DFT results

[PW91] RuAu4 [No. 166], +1.5% in-plane biaxial strain, (0001)-oriented (pseudocubic {111}): electronic density of states near the Fermi level (within about 0.4 eV) = 0.725 states/eV per atom, spin polarization near the Fermi level = -1.88 %, max. atomic spin moment m_s = 0.794 μ_B
[rSCAN] rhombohedral Sb [R-3m], Ge substituting for Sb, 1 in 32 (remark: doubtful): electronic density of states near the Fermi level (within about 0.4 eV) = 0.150 states/eV per atom